Computed values

Q: What does DFT (PBEsol) give for rhombohedral CoZnTe2 (R3m, #160) (uniaxially strained by +1.5% along [1-100])?
A: The average strain perpendicular to the loading direction is -0.510 %.

Task: estimate the DFT (PBEsol) result for rhombohedral ordered In0.5Ga0.5N (R3m, #160) (uniaxially strained by -0.5% along [0001]).
Answer: average strain perpendicular to the loading direction 0.122 %

Q: What does DFT (PBE) give for rhombohedral barium titanium oxide (uniaxially strained by -2% along [0001])?
A: The average strain perpendicular to the loading direction is 0.194 %.

Q: What does DFT (PBEsol) give for tetragonal BaMnSb2 (I4/mmm, #139) (uniaxially strained by +0.5% along [110])?
A: The average strain perpendicular to the loading direction is -0.140 %.

Q: What does DFT (PBEsol) give for Mo3P (I-42m) (-1.5% uniaxial strain along [001])?
A: The average strain perpendicular to the loading direction is 0.478 %.

Task: estimate the PBE+D3(BJ) result for hexagonal WMoS2Se2 (P-6m2, #187) (uniaxially strained by -0.5% along [1-100]).
Answer: average strain perpendicular to the loading direction 0.086 %

Task: estimate the DFT (PBE) result for HfTi4N5 (R-3m) (-1.5% uniaxial strain along [11-20]).
Answer: average strain perpendicular to the loading direction 0.366 %

Q: What does DFT (PBEsol) give for trigonal Co2Pd2SiGe (P3m1, #156) (uniaxially strained by -1.5% along [0001])?
A: The average strain perpendicular to the loading direction is 0.447 %.

Task: estimate the DFT (PBEsol) result for tetragonal tungsten digermanide (I4/mmm, #139) (uniaxially strained by -1.5% along [001]).
Answer: average strain perpendicular to the loading direction 0.305 %

Task: estimate the DFT (PBE) result for rhombohedral ordered Hf0.4Ti0.6N (R-3m, #166) (uniaxially strained by -1% along [0001]).
Answer: average strain perpendicular to the loading direction 0.287 %

Task: estimate the DFT (PBEsol) result for rhombohedral CaCo4O8 (R-3m, #166) (uniaxially strained by +1% along [0001]).
Answer: average strain perpendicular to the loading direction -0.108 %

Task: estimate the DFT (PBEsol) result for rhombohedral Li2Si (R-3m, #166) (uniaxially strained by -2% along [0001]).
Answer: average strain perpendicular to the loading direction 0.188 %